Calculated properties

Task: estimate the RPA+ on r2SCAN's orbitals result for a Schottky defect (V_cation + V_anion) in KI (potassium iodide) (rock-salt).
Answer: formation energy for non-interacting defects with full formal charges 2.16 eV